{"compound": "H-capped silicon (100)-(2×1) surface, one H on each atom of the dimers", "system": "(dimethylamino)trimethylsilane adsorbed, in-plane cell area 1.18 nm²", "method": "ωB97M-V//r2SCAN+rVV10", "remark": "not checked against measurements", "molecular adsorption energy (negative if bound) [eV]": -0.53}